Computed values

formula	symmetry	system	functional	result
Fe3Pd2Pt2Ni2	#8	-	r²SCAN	magnetization M 1.38 Bohr magnetons per atom
Mg6Bi2N	#225	neutral Mg antisite on the Bi site, 36-atom cell	r²SCAN	mean outward NN displacement Δr around the defect -0.110 Å; maximum host-atom displacement 0.110 Å
NbNi3	-	(0001) film, about 13 Å thick	HSE	calculated E_gap 0.00 eV
Ti2Co3NiSi2Ge2	#5	-	r²SCAN	average DOS within approximately ±0.4 eV of the Fermi level 0.674 states/eV per atom; alloy formation enthalpy from the C222 parent compounds Ti2Co3NiSi4 and Ti2Co3NiGe4 2.097 meV per atom
PtPd2Ge4	P-1	-	PET-OMat-S (machine-learned potential)	average volume per atom 17.6 Å³/atom
Ca6AuSb2	-	film with its surfaces parallel to the (10-10) planes, about 14 Å thick (on the ordered crystal's own axes), with Ba for the outermost Ca	v2-sregTM	average DOS within approximately ±0.2 eV of the Fermi level 0.541 states/eV per atom
KNa2SbCl6	#146	-	HSE	calculated widest band gap in the vicinity of the Fermi level 4.559 eV; calculated E_LUMO − E_HOMO 4.559 eV
U2Co2Al	P4/mbm	Mn substituting for Co, 1 in 12	PET-OMat-S (machine-learned potential)	energy of substitution 0.37 eV